| compound | symmetry | system | method | result |
|---|---|---|---|---|
| ilmenite-type TlSbO3 | R-3 | - | r2SCAN+rVV10 | pressure dependence of the mean index of refraction d⟨n⟩/dP 43.09 10⁻³ per GPa; maximum stress-optic constant C 44.22 per TPa; maximum M_2 (longitudinal acoustic mode) 157.6 10⁻¹⁵ s³/kg; max. Brillouin FOM (n⁷p²/ρv) 1256.6 10⁻⁹ m² s/kg |
| Ac4Ir3 | I-43d | - | r²SCAN | E_f -0.7 eV per atom |
| NaCrTe2 | P-3m1 | - | HSE | theoretical bandgap 0.8 eV |
| titanium(II) bromide (TiBr2) | P-3m1, No. 164 | - | r2SCAN+rVV10 | theoretical bandgap 0.8 eV |
| PtCa2Te | R-3m, No. 166 | temperature: 300 | PET-OMat, anharmonic (SCPH), static frequency at 300 K, on a structure that the potential relaxed and DFT didn't | static frequency of the lowest Γ-point optical phonon at room temperature from SCPH with a machine-learned potential 66 cm⁻¹ |
| Re3Ga | P63/mmc | - | GGA-PBE | theoretical bandgap 0.0 eV |
| potassium isocyanate (KOCN) | Pnma, No. 62 | - | GGA-PBEsol | E_f -1.0 eV per atom |
| Au2Rh2Ac3 | Cmmm, No. 65 | - | isotropic Eliashberg theory in r2SCAN | T_c (iso. Eliashberg, r2SCAN) 1.3 K |
| PtZrMg | F-43m, No. 216 | - | GGA-PBEsol | density 8.19 g/cm^3; electronic density of states at the Fermi level N(E_F) 1.75 per eV per atom |
| TiGeO4 | Pmmm, No. 47 | - | HSE | theoretical bandgap 3.1 eV |
| YbLiCl3 | Cmcm, No. 63 | - | r2SCAN+D4 | cell volume per atom 20 Å³ per atom |
| Sc16O21 | P-1 | - | r²SCAN | cell volume per atom 13 Å³ per atom |